Formula, Space group, Case, Method, Bulk modulus B0 [GPa]
Tb2NH3, Pn-3m, -, PBE, 101
LiLuBeAs2, P3m1, -, r2SCAN, 75
V3B2P2, P6_3/mmc, no spin, r2SCAN, 227
VMo2Re, Immm, -, r2SCAN, 284
GdMoC2, Pnma, -, r2SCAN, 199
TiV2O7, P2_1/m, -, r²SCAN+rVV10, 64
LaCoGe, P4/nmm, no spin, PBE, 60
SmCuP2, I4/mmm, -, PBE, 103